When monoclinic AlAsIn$_3$N$_3$ [Pm] is calculated with DFT-r2SCAN, the average DOS within approximately ±0.4 eV of the Fermi level is 0.136 states/eV per atom.

We ran DFT-HSE06 on a neutral C interstitial in TiCrIr6 [P-6m2] (24-atom cell) (remark: doubtful: a missing or small moment may come from starting with too little spin, or none) and found that its average DOS within approximately ±0.4 eV of the Fermi level is 0.425 states/eV per atom.